Calculated properties

At the PET-OMat-S (machine-learned potential) level, a Ge-on-Sb substitution (Ge_Sb) in Al3 As1 P1 Sb1 in #156 (biaxially strained by +2.4% in the ordered crystal's own (0001) plane, 1 out of 4) shows a substitution energy of 0.62 eV.

According to PBEsol, a Hf-on-vanadium substitution (Hf_V) in monoclinic sodium hexafluorovanadate(III) (1 out of 4) has a substitution energy of -3.05 eV.

At the AM05 level, an I-on-Se substitution (I_Se) (site 4 of 4) in Pb5 Se7 Sn2 in #12 (1 out of 14) (remark: doubtful: it includes the strain energy of another functional's geometry) shows a substitution energy of 0.62 eV.

At the HSE06+D3(BJ) level, a P-on-O substitution (P_O) (site 2 of 3) in Ge1 O8 S2 in #12 (1 out of 24) shows a substitution energy of 4.87 eV.

According to r²SCAN+SOC, a W-on-Nb substitution (W_Nb) in N1 Nb1 Ti3 in #166 (1 out of 7) has a substitution energy of 0.24 eV.

According to PET-OMAD-S (machine-learned potential), an Al-on-Zn substitution (Al_Zn) in Ag1 La1 Zn2 in #225 (1 out of 16) has a substitution energy of -0.12 eV.

According to r2SCAN, a Mo-on-vanadium substitution (Mo_V) in Mg1 O3 V1 in #63 (1 out of 6) has a substitution energy of 3.05 eV.

At the HSE06 level, a Nb-on-Sn substitution (Nb_Sn) (site 1 of 2) in ordered Sn0.5Si1.5GeC in #6 (1 out of 4) (remark: doubtful: it includes the strain energy of another functional's geometry) shows a substitution energy of 0.68 eV.

At the HSE06 level, Sn substituting for Ga (4-fold site) in Ca2AgGa3Ge4 in C222 (1 in 9) shows a substitution energy of 0.49 eV.

At the r2SCAN level, a Ru-on-Sn substitution (Ru_Sn) in copper zinc tin sulphide (Cu2ZnSnS4) in #121 (1 out of 4) shows a substitution energy of 1.14 eV.

At the HSE06 level, a Mo-on-Mg substitution (Mo_Mg) in magnesium dicarbide (MgC2) in #136 (1 out of 16) (remark: doubtful: it includes the strain energy of another functional's geometry) shows a substitution energy of 1.94 eV.

According to HSE06, a Sn-on-Ti substitution (Sn_Ti) in O5 Ti4 in #87 (1 out of 16) (remark: doubtful: the cell isn't fully relaxed) has a substitution energy of 5.73 eV.

According to HSE06, a Ta-on-Ca substitution (Ta_Ca) (16-fold site) in Ca3 Ga9 Pt2 in #12 (1 out of 6) has a substitution energy of 3.21 eV.

According to r²SCAN+rVV10, Sb substituting for S (next to 3 Mo) in WMoSTe3 in P3m1 (1 in 6) has a substitution energy of 1.84 eV.

According to r2SCAN, a vanadium-on-Mn substitution (next to 4 Co and 4 Mn) in Al1 Co1 Mn2 in #216 (1 out of 16) (remark: doubtful) has a substitution energy of -0.30 eV.

According to rev-vdW-DF2, a Na-on-Hf substitution (Na_Hf) in Hf1 Sn1 Zr1 in #157 (1 out of 9) (remark: doubtful: it includes the strain energy of another functional's geometry) has a substitution energy of 1.42 eV.